At the r2SCAN+rVV10 level, Au2Rb8O3 (C2/m) shows a mean Bader basin volume (Rb) of 30.6 Å³, a mean Bader basin volume (Au) of 54.6 Å³ and a mean Bader basin volume (O) of 22.0 Å³.
At the DFT-HSE06 level, IrRbCl6 (R-3m) shows a sizes of the largest moments within atomic spheres (Ir) of 0.99 μB.
At the DFT-r2SCAN level, GaFeLa4 (P-1) shows an energy of formation of -0.14 eV per atom.
According to DFT-r2SCAN, Cu2AsSeS2 (Cmc2_1) has a permittivity at 633 nm (ε1) of 8.0 and a permittivity at 633 nm (ε2) of 2.5.
At the DFT-r2SCAN level, Ru3Ta2Hf (P4/mmm) shows a field gradient Vzz (Hf) of -0.12 ×10²¹ V/m², a field gradient's asymmetry (Hf) of 0.00, a quadrupole coupling size (Hf) of 9.93 MHz, a highest NQR line (Hf) of 2.13 MHz, a field gradient Vzz (Ta) of -0.46 ×10²¹ V/m² and a field gradient's asymmetry (Ta) of 0.00.
At the DFT-r2SCAN level, NiCrAs (P-62m) shows an electrons per atom (filled shells, Cr 3d) of 5.1, a band centre from the Fermi level (filled shells, Cr 3d) of -2.08 eV, an electrons per atom (filled shells, Ni 3d) of 8.9, a band centre from the Fermi level (filled shells, Ni 3d) of -2.11 eV, an electrons per atom (filled shells, As 4s) of 1.6 and a band centre from the Fermi level (filled shells, As 4s) of -12.58 eV.
At the DFT-r2SCAN level, Ni12Y (I4/mmm) shows a mean Bader basin volume (Y) of 13.5 Å³ and a mean Bader basin volume (Ni) of 11.7 Å³.
At the DFT-r2SCAN level, RhCa3N3 (Cmcm) shows a mean Bader charge (Ca) of 1.43 e, a mean Bader charge (Rh) of 0.28 e and a mean Bader charge (N) of -1.53 e.
At the DFT-r2SCAN level, AlTa2Hf2C3 (P6_3/mmc) shows a mean Bader charge (Hf) of 2.01 e, a mean Bader charge (Ta) of 1.12 e, a mean Bader charge (Al) of -0.14 e and a mean Bader charge (C) of -2.04 e.
According to DFT-r2SCAN, ZnAu2Zr (Pmmn) has a states at the Fermi level per eV per atom of its element (Zr 4d) of 0.89, a states at the Fermi level per eV per atom of its element (Au 5d) of 0.090 and a states at the Fermi level per eV per atom of its element (Zn 3d) of 0.006.
At the DFT-r2SCAN level, RuPdGaAl (Pmmm) shows a permittivity at 633 nm (ε1) of -0.91 and a permittivity at 633 nm (ε2) of 17.
At the r2SCAN+U level, Cr2PtO6 (Pnnm) shows an elastic constant (C44) of 109 GPa, an elastic constant (C55) of 79.1 GPa and an elastic constant (C66) of 91.5 GPa.
At the DFT-r2SCAN level, InAgSr2 (Fm-3m) shows a plasma frequency of 4.36 eV, a rms Fermi velocity of 5.57 ×10⁵ m/s and a resistivity times mean free path of 15.3 ×10⁻¹⁶ Ω m².
According to DFT-r2SCAN, Al4Pt5Nb (Pmmm) has a field gradient Vzz (Nb) of 2.54 ×10²¹ V/m², a field gradient's asymmetry (Nb) of 0.98, a quadrupole coupling size (Nb) of 19.7 MHz and a highest NQR line (Nb) of 3.01 MHz.
At the DFT-r2SCAN level, Al2VTa (I4/mmm) shows an interband ε2 (0.5 eV) of 84, an interband ε2 (0.75 eV) of 56, an interband ε2 (1 eV) of 39, an interband ε2 (1.25 eV) of 27, an interband ε2 (1.5 eV) of 23 and an interband ε2 (2 eV) of 16.
According to DFT-HSE06, UAuNaSe3 (Cmcm) has a theoretical band gap of 1.72 eV.
According to DFT-r2SCAN, Sn6Fe6Gd (Cmcm) has a volume of 17.7 Å³ per atom.
According to DFT-r2SCAN, InNa3As2 (P2_1/c) has an energy of formation of -0.60 eV per atom.
According to DFT-r2SCAN, WMn2 (P63/mmc) has a field gradient Vzz (W) of 8.95 ×10²¹ V/m² and a field gradient's asymmetry (W) of 0.84.
At the DFT-HSE06 level, NiCl2·6H2O (C2/m) shows a theoretical band gap of 5.41 eV.
At the r2SCAN+rVV10 shifted to the HSE06 gap level, Tl2KRbTe2 (P-3m1) shows a refractive index at long wavelengths of 2.90, an electronic permittivity of 8.43, a refractive index at 589 nm of 3.69, a birefringence at long wavelengths of 0.095, a birefringence at 589 nm of 0.154 and an onset of direct absorption at 1 per μm of 2.07 eV.
According to DFT-r2SCAN, Rh2Y3Ge7 (Cmmm) has a width of hyperbolic range of 0.00 eV and a mean interband ε2 from 800 to 2500 nm of 35.
According to DFT-r2SCAN, Sn2CuSc (Cmcm) has a states at Fermi level with spin-orbit coupling of 0.37 per eV per atom.
At the DFT-r2SCAN level, Fe3Sr2O3S2 (Pbam) shows an elastic constant (C44) of 57.6 GPa, an elastic constant (C55) of 67.0 GPa and an elastic constant (C66) of 42.0 GPa.